First-principles data

Ti4TaN4 (I4/m); DFT (r2SCAN); main component Vzz of the EFG tensor at Ti: -0.68 ×10²¹ V/m²; titanium electric field gradient (EFG) asymmetry parameter: 0.83; Ti NQCC (absolute value): 4.04 MHz; frequency of the uppermost Ti NQR line: 0.801 MHz; main component Vzz of the EFG tensor at Ta: 23.2 ×10²¹ V/m²; tantalum electric field gradient (EFG) asymmetry parameter: 0.00
Pt₃CoFe₂ (No. 65); DFT (r2SCAN); main component Vzz of the EFG tensor at Co: -3.73 ×10²¹ V/m²; cobalt electric field gradient (EFG) asymmetry parameter: 0.92; Co NQCC (absolute value): 37.9 MHz; frequency of the uppermost Co NQR line: 7.37 MHz
BaCa2Au3 (Cmmm); DFT (r2SCAN); main component Vzz of the EFG tensor at Ba: 8.14 ×10²¹ V/m²; barium electric field gradient (EFG) asymmetry parameter: 0.03; Ba NQCC (absolute value): 46.5 MHz; frequency of the uppermost Ba NQR line: 23.2 MHz; main component Vzz of the EFG tensor at Ca: -0.88 ×10²¹ V/m²; calcium electric field gradient (EFG) asymmetry parameter: 0.37
AgScCl4 (C2/m); r2SCAN+rVV10; main component Vzz of the EFG tensor at Ag: 9.63 ×10²¹ V/m²; silver electric field gradient (EFG) asymmetry parameter: 0.12; main component Vzz of the EFG tensor at Sc: -3.03 ×10²¹ V/m²; scandium electric field gradient (EFG) asymmetry parameter: 0.43; Sc NQCC (absolute value): 16.1 MHz; frequency of the uppermost Sc NQR line: 3.39 MHz
MnTlICl₂ (No. 11); r2SCAN+U+rVV10; main component Vzz of the EFG tensor at I: 19.1 ×10²¹ V/m²; iodine electric field gradient (EFG) asymmetry parameter: 0.69; I NQCC (absolute value): 318 MHz; frequency of the uppermost I NQR line: 88.6 MHz
C₁₈H₃₂CdN₆O₈ (No. 5); r2SCAN+rVV10; main component Vzz of the EFG tensor at Cd: -9.85 ×10²¹ V/m²; cadmium electric field gradient (EFG) asymmetry parameter: 0.50
ZnPt₅As (No. 123); DFT (r2SCAN); main component Vzz of the EFG tensor at Zn: -0.13 ×10²¹ V/m²; zinc electric field gradient (EFG) asymmetry parameter: 0.00; Zn NQCC (absolute value): 0.393 MHz; frequency of the uppermost Zn NQR line: 0.118 MHz; main component Vzz of the EFG tensor at As: 3.01 ×10²¹ V/m²; arsenic electric field gradient (EFG) asymmetry parameter: 0.00
SrCaPb2Br8 (P2/m); r2SCAN+rVV10; main component Vzz of the EFG tensor at Sr: 2.01 ×10²¹ V/m²; strontium electric field gradient (EFG) asymmetry parameter: 0.92; Sr NQCC (absolute value): 14.8 MHz; frequency of the uppermost Sr NQR line: 2.29 MHz; main component Vzz of the EFG tensor at Ca: -0.52 ×10²¹ V/m²; calcium electric field gradient (EFG) asymmetry parameter: 0.88